Formula & Space group & Method & Remark & Enthalpy of formation [eV per atom] \\
\hline
In2Ge2Ga2TeSe5 & Amm2 & r²SCAN & - & -0.3 \\
HfZrNbN2 & R3m & LDA & - & -1.7 \\
ordered Rb$_{0.5}$Cs$_{0.25}$K$_{0.25}$AgSe & No. 12 & HSE & - & -0.8 \\
YTaSb & P4/nmm & PET-MAD-S 1.6 (machine-learned potential) & - & -0.6 \\
Hg$_{2}$AgBSe$_{2}$S$_{2}$ & No. 31 & r²SCAN & - & -0.3 \\
AlCsS$_{2}$ & No. 40 & vdW-DF-cx & doubtful: it includes the strain energy of another functional's geometry & -1.4 \\
Al$_{5}$Ga$_{2}$Ag & No. 69 & r²SCAN & - & 0.1 \\
TlSbTe2 & R3m & r2SCAN+rVV10 & - & -0.2 \\